DFT results

Q: What does r2SCAN with HSE06 band edges give for iridium replacing scandium in monoclinic ordered Sc₀.₁₂₅Al₀.₈₇₅N [Cm, no. 8] (alloy with ordered site occupancies, growth conditions best suited to forming the defect, μ_Ir − μ_Ir(elemental) = 0 eV, μ_Sc − μ_Sc(elemental) = -3.33 eV) (remark: the host itself is unstable; the chemical potentials are unsure; an unsure finite-size correction; not checked against measurements)?
A: The formation energy in the +3 charge state with the Fermi level at the valence band maximum is -0.57 eV, the formation energy in the -3 charge state with the Fermi level at the valence band maximum is 17.09 eV and the formation energy in the -4 charge state with the Fermi level at the valence band maximum is 22.43 eV.

Q: What does r2SCAN ΔSCF give for an O atom (bonded to 3 Hf at 2.04 to 2.09 Å; 3.0 Å from the defect's centre; 4.4 Å into the monoclinic HfO2(010) from the electrode's outer plane) at Si on Hf's site (2.0 Å into the monoclinic HfO2(010) from the electrode's outer plane) in a stack of W(110)/monoclinic HfO₂(010)/W(110) with an excess of 5.6 O atoms nm⁻² (remark: atoms' shifts narrowly missed their lab check; one small model of the interface; includes a wider rearrangement of the stack; the shift's zero is unsure by a few tenths of an eV)?
A: The O 1s core-level shift relative to the mean binding energy 3 to 5.5 Å from the metal in defect-free monoclinic HfO₂(010) is -0.29 eV.

Q: What does HSE06 on r2SCAN geometries give for an O atom (of a hydroxyl; neighbours Ga at 2.00 Å (which has 5 O), Zn at 2.04 Å (4 O), In at 2.35 Å (6 O); H at 0.974 Å; 0.97 Å from the defect) at interstitial H (charge +1; as a hydroxyl; nearest metals Ga at 2.4 Å, In at 2.5 Å, Zn at 2.6 Å, Zn at 2.7 Å and In at 3.2 Å) in amorphous In-Ga-Zn-O (In:Ga:Zn = 2:1:3) (remark: such values missed their lab check; a learned potential made the glass; includes a lasting rearrangement of the glass)?
A: The C_Q(¹⁷O) is -5.58 MHz and the electric-field-gradient (EFG) asymmetry η is 0.27.

Task: estimate the DD-PBE0 on HSE06 geometries result for calcium replacing gallium adjacent to iron replacing gallium in wurtzite GaN [P6₃mc, no. 186] (charge 0, spin 2, about Cs symmetry, nucleus: Ga with 4 N at 1.94 to 1.97 Å, 3.16 Å from the atom with the most spin, mean of 2 alike).
Answer: nuclear quadrupole coupling constant (NQCC) of gallium-69 7.88 MHz and Voronoi spin population of the atom 0.009 electrons

Q: What does r2SCAN give for vacancy-assisted manganese migration in hexagonal C₂SiTi₃ [P6₃/mmc, no. 194] (substituting for Si, as a complex with a vacant Si site)?
A: The Q_B(Mn, TS) from Bader charge analysis is -0.37 e, the local magnetic moment on Mn in the transition state is 3.27 μ_B, the transition-state relaxation volume is 4.2 Å3, the minimum Mn-Si distance at the transition state is 2.48 Å and the minimum Mn-Ti distance at the transition state is 2.48 Å.

Q: What does optB88-vdW on rev-vdW-DF2 geometries give for an ordered monolayer of the phosphonic acid C11H23O3P (R-PO(OH)2 → RPO3H* + H*, R = undec-10-enyl, H* on a surface anion) on clean monoclinic WO₃(001) (coverage 1.84 molecules nm⁻², 1 per surface cell) (remark: not checked against measurements; protons moved, so the layer isn't quite the equation's product)?
A: The SAM formation energy per molecule vs the unfunctionalized surface and gas-phase precursor (negative if exothermic) is -3.17 eV.

Q: What does HSE06 give for Br on O's site in alpha-Al2O3 [R-3c] (remark: a further charge may be stable; a lower state may be missing; this method missed its lab check)?
A: The minimum stable charge q_min is -1 e.

Task: estimate the DD-r2SCAN result for Re on Ga's site in zinc-blende GaP [F-43m] (in its lowest form at each charge) (remark: not checked against measurements).
Answer: isotropic elastic dipole in charge state +1 with the Fermi level at the VBM (positive for lattice expansion) 0.5 eV

Q: What does LAK on r2SCAN geometries give for an O atom (bonded to 2 In and 2 Ga; 3.88 Å from the defect) at an O vacancy holding one H (charge +1; as H on metal; the missing O was bonded to 3 In and 1 Ga; nearest metals Ga at 1.9 Å, In at 2.1 Å, In at 2.3 Å, In at 2.7 Å and In at 3.6 Å) in amorphous indium gallium oxide with an atomic In:Ga ratio of 1:2 (remark: such values missed their lab check; a learned potential made the glass; the sign means little, as η is near 1)?
A: The C_Q(¹⁷O) is 2.84 MHz.

Task: estimate the PBEsol ΔSCF on r2SCAN+rVV10 geometries result for a Cl atom (bonded to Mo, and to Hf of the surface; Cl-Mo 2.60 Å, Cl-surface Hf 2.65 Å) of intact adsorbed MoOCl4 on clean m-HfO₂(1̄11) (adsorbate coverage of 0.76 per nm²) (remark: its lab check passed, but had no case like this).
Answer: BE(Cl 2p3/2) relative to E_vac of the surface prior to adsorption (single-line experimental calibration) 203.79 eV

Task: estimate the r2SCAN molecular dynamics result for one impact of a neutral 50 eV Ar atom on amorphous SiO2 with 1.4 free OH per nm² (incident at 75° from the normal, on a line that passes 1.09 Å from O 0.7 Å below the top and 0.87 Å from Si 1.7 Å below the top, slab at 0 K, depths below the host's highest atom, negative above it) (remark: the total energy wasn't well conserved; one trajectory, not a mean; a learned potential made the glass).
Answer: total kinetic energy of the slab atoms after 179.8 fs 8.51 eV and total kinetic energy of the slab atoms after 341.8 fs 9.93 eV

Q: What does r2SCAN on HSE06 geometries give for an interstitial tantalum atom in zinc blende AsGa (charge +1, spin 1, about C3v symmetry, nucleus: As with 4 Ga at 2.45 to 2.59 Å and 1 Ta at 2.89 Å, 2.89 Å from the atom with the most spin, mean of 3 alike)?
A: The C_Q(⁷⁵As) is 43.8 MHz and the Voronoi spin population of the atom is 0.037 electrons.

Q: What does HSE06 give for boron replacing magnesium adjacent to nitrogen replacing oxygen in B1 MgO (charge +1, spin 1/2, about Cs symmetry, nucleus: O with 5 Mg at 1.99 to 2.06 Å, 2.9 Å from the atom with the most spin, mean of 2 alike) (remark: this charge is never the stable one)?
A: The smallest-magnitude principal value of the ¹⁷O hyperfine tensor is 0.91 MHz, the ¹⁷O A-tensor eigenvalue of intermediate magnitude is 0.96 MHz, the principal component of A(¹⁷O) with the largest absolute value is -10.1 MHz and the core-polarisation term of the isotropic ¹⁷O HFCC is 2.81 MHz.

Q: What does r2SCAN give for an interstitial fluorine atom in cubic CoSi₂ [Fm3̄m, no. 225] (forcing a single Co atom off its regular site) (remark: not checked against measurements)?
A: The E_f − E_f,min for F sites, Co-rich limit bounded by zero native defect formation energy is 0.00 eV, the E_f − E_f,min for F sites, Si-rich limit bounded by zero native defect formation energy is 0.73 eV and the defect formation energy relative to the lowest-energy F site, with chemical potentials halfway between their extremes is 0.26 eV.

Task: estimate the HSE06 result for an O vacancy near the interface of HfO2 on In-terminated InP(001) (3.3 Å into the amorphous HfO2 from interface 1, the upper cation-terminated (001) face of InP against HfO2, at a site bonded to 4 Hf) (remark: one site in one model; one charge is only metastable; not converged with the cell's size; a lower structure may be missing; this method missed its lab check; includes rebonding).
Answer: vertical trap level above E_V of InP, charge state +1 → +2 1.02 eV, ionic relaxation energy in charge state +2 after a vertical transition from charge state +1 3.67 eV and 1D configuration coordinate offset ΔQ, charge states +2/+1 30.3 amu^½ Å

Task: estimate the r2SCAN result for a Ge vacancy with added 4 H near the interface of pseudomorphic Si0.5Ge0.5 on Si(001) (depth in Si₀.₅Ge₀.₅ = 3.5 Å, relative to interface 1) (remark: one site in one model; this method missed its lab check).
Answer: Si-H bond distance, charge state 0 1.468 Å, harmonic Si–H stretching wavenumber in charge state 0 2302 cm-1, anharmonic Si–H stretching frequency, charge state 0 2227 cm-1, harmonic Si-D bond-stretching wavenumber, charge state q = 0 1657 cm-1 and Si-D stretch frequency including anharmonicity, defect charge 0 1618 cm-1

Task: estimate the HISS result for a substitutional arsenic dopant adjacent to an interstitial nitrogen atom in diamond cubic Si (spin state with total moment 1 μB for defect charge +1 and 0 μB for defect charge 0) (remark: one charge is never the lowest (negative U); this method missed its lab check).
Answer: (0/1+) donor level above the valence band 0.25 eV and (0/1+) donor level below the conduction band 1.18 eV

Task: estimate the PBEsol on HSE06 geometries result for zirconium replacing aluminum adjacent to zirconium replacing aluminum in wurtzite AlN (charge -1, spin 1/2, about Cs symmetry, nucleus: Zr with 5 N at 2.10 to 2.79 Å, part of the defect, 2.79 Å from the atom with the most spin) (remark: not checked against measurements).
Answer: quadrupolar coupling constant of ⁹¹Zr -25.7 MHz

Q: What does r2SCAN+rVV10//rev-vdW-DF2 give for Al(EtCp)(CH3) adsorbed on Al/Ru-terminated RuAl(110) (remark: the same calculation in rev-vdW-DF2 missed its lab check; an adsorbate's ring lies on the surface, and has nearly left its metal; some starts fell apart, so it may be short-lived; the slab's lower magnetic state isn't used)?
A: The formation energy with Al(s), CH₄(g) and H₂(g) as reference states is 5.39 eV.

Task: estimate the transition-state theory on RPBE//r2SCAN+rVV10 result for the reaction H* + H* → H2(g) (recombinative desorption) at two bonded surface atoms (Ga-H and As-H) on otherwise adsorbate-free In₀.₅Ga₀.₅As(110) surface (1.46 nm² slab cell) (remark: r2SCAN+rVV10 missed its lab check on barriers; a higher saddle may lie on the way; one random arrangement of the alloy).
Answer: log10(k/s⁻¹) at 400 °C 4.7, log10(k/s⁻¹) at 550 °C 6.2 and log10(k/s⁻¹) at 700 °C 7.3

Q: What does transition-state theory with Eckart tunneling on ωB97M-V//ωB97X-D3(BJ) give for the gas-phase reaction TaFI₄ + HF → TaF₂I₃ + HI (remark: this method missed its lab check on rates)?
A: The log10 of the high-pressure-limit rate constant (cm³ molecule⁻¹ s⁻¹) at 100 °C is -13.4, the log10 of the high-pressure-limit rate constant (cm³ molecule⁻¹ s⁻¹) at 200 °C is -13.3, the log10 of the high-pressure-limit rate constant (cm³ molecule⁻¹ s⁻¹) at 300 °C is -13.2 and the log10 of the high-pressure-limit rate constant (cm³ molecule⁻¹ s⁻¹) at 400 °C is -13.1.

Task: estimate the TASK result for interstitial H near the interface of orthorhombic Hf0.5Zr0.5O2(100) on amorphous Al2O3 (1.4 Å into the amorphous Al2O3 from interface 1, bonded to 1 O at charge +1, bonded to 1 Hf + 1 Zr at charge -1) (remark: one site in one model; its depth differs with its charge; the same calculation in HSE06 missed its lab check).
Answer: defect charge transition energy (+1/-1) above the valence band edge of orthorhombic Hf₀.₅Zr₀.₅O₂ 3.70 eV

Q: What does r2SCAN on r2SCAN+rVV10 geometries give for W-site-doped 2H-WSe₂ (P63/mmc) with an atomic ratio Ti/(W + Ti) of 4.17% (6.7×10²⁰ cm⁻³) (bulk layered material, ordered neutral dopants, lattice constants fixed at pristine r2SCAN+rVV10 values, SOC neglected) (remark: the same calculation in HSE06 missed its lab check; the sampled k-points may miss some valleys)?
A: The hole optical mass in the jellium-doped pure host at equal carrier density is 0.874 m_e and the ħω_p (unscreened, undoped host with jellium background, equal hole density) is 1.46 eV.

Q: What does r2SCAN give for monolayer CuInP₂Se₆ with a CuInP₂S₆-type structure (+4% in-plane biaxial strain, relaxation started from the polar phase, upward polarization) (remark: the same calculation in r2SCAN+rVV10 missed its lab check)?
A: The mobile cation height relative to the layer center, up positive is 1.338 Å.